First-principles data

## Hf4SSe9Zr (Cm)
LDA results
remark: doubtful: it includes the strain energy of another functional's geometry
energy of mixing from Hf5SSe9 and Zr5SSe9 in the Cm structure: 1.332 meV/atom